DFT results

With r2SCAN, we obtain for Ti-for-Si substitution at the commensurate tetragonal MoSi₂(110)/β-Si₃N₄(0001) interface (substituting at the most open Si lattice site, areal density one solute per 0.53 nm², 3:1 cell matching, rotation angle 29.9°, Si₃N₄ in-plane strains of 3.1% and 2.8%) (remark: not checked against measurements; an idealized interface, with no sites tried inside the Si3N4; the solute relaxes over 1 Å off that site) an impurity segregation energy with respect to a substitutional lattice site in bulk MoSi₂ (negative if bound) of -1.62 eV.

Calculations on S substituting for Si at the (114)[1-10] symmetric tilt grain boundary in C11b MoSi2 (one solute atom per 0.81 nm²) with r2SCAN (remark: not checked against measurements) yield a minimum segregation energy over all sites, relative to a substitutional site in bulk MoSi₂ (negative if bound) of -1.19 eV.

With rev-vdW-DF2, we obtain for Cl on the Mo site at the coincidence interface between the (110) face of tetragonal MoSi₂ and two graphene layers (1 solute per 0.71 nm², 4:13 surface-cell coincidence, twist 13.9°, graphene strain 2.1% and 1.8%) (remark: not checked against measurements; an idealized interface, with no sites tried inside the graphene; the solute relaxes over 1 Å off that site) a minimum segregation energy over all sites, relative to a substitutional site in bulk MoSi₂ (negative if bound) of -5.04 eV.

Calculations on S-for-Mo substitution at the CSL interface of tetragonal MoSi₂(110) and WC-type TaN(0001) (N-terminated) (one impurity atom per 0.71 nm², near-coincidence match of 4:9 surface cells, in-plane rotation 0.1°, misfit accommodated by straining TaN 2.8% and 2.5%) with RPBE (remark: not checked against measurements; an idealized interface, with no sites tried inside the TaN) yield a minimum segregation energy over all sites, relative to a substitutional site in bulk MoSi₂ (negative if bound) of -4.33 eV.